Calculated properties

Q: What does rev-vdW-DF2 give for a bilayer of MoSiGeN4 (N-Si-N-Mo-N-Ge-N from the bottom) on WSi2N4 sliding from AbBcBbA BcCaCcB to AbBcBbA CaAbAaC stacking (stacking sequence read from the bottom up, capital letters denote anions, lattice-matched by strain) (remark: not checked against measurements)?
A: The unit cell length a is 2.931 Å, the shift in the vacuum electrostatic potential step, Δ(V_above − V_below) is -301.3 mV, the switchable vertical polarization in 2D (half the absolute difference in areal dipole density between the two states) is 1.334 pC/m and the peak interlayer shear stress (out of AbBcBbA BcCaCcB stacking) is 490 MPa.